DFT results

TlCsO2 (space group R-3m); WC (remark: doubtful: it includes the strain energy of another functional's geometry); formation energy per atom: -1.00 eV per atom
ZnCuLa4 (space group P4/mmm); r²SCAN; formation energy per atom: -0.14 eV per atom
InZnFe12Ge2 (space group I4/mmm); SevenNet-l3i5 (machine-learned potential); formation energy per atom: -0.06 eV per atom
SnIn2Ag8 (space group C2/m); HSE (remark: doubtful: it includes the strain energy of another functional's geometry); formation energy per atom: -0.04 eV per atom
HfBi2SrS4O2 (space group P1); MACE-MPA-0 (machine-learned potential); formation energy per atom: -1.50 eV per atom
Pt7NiBa4P12 (space group P-1); GGA-PBEsol; formation energy per atom: -0.90 eV per atom
ZrHf2CN2 (space group Immm); PET-OMat-S (machine-learned potential); formation energy per atom: -1.58 eV per atom
Sn4S7Te (space group Pm); rVV10; formation energy per atom: -0.42 eV per atom